Computed values

formula, symmetry, case, theory, c-axis resistivity–mean free path product [10⁻¹⁶ Ω m²]
SrSc2In3, P4/mmm, -, PBEsol, 56.53
LaLu2NO2, "P-3m1, trigonal", -, r2SCAN, 49.15
SrZn2PtGe, "I4mm, tetragonal", -, r2SCAN, 14.32
BaPt2BAs, "I4mm, tetragonal", -, PBEsol, 63.03
SrAgSi3, "I4mm, tetragonal", -, r2SCAN, 58.83
Hf4ZnGa, "I422, tetragonal", -, r2SCAN, 8.822
CaRhSi3, I4mm, on the lattice of CaRhGe3, r2SCAN, 14.06
TaSe2 (tantalum diselenide), "P63/mmc, hexagonal", -, PBEsol, 40.74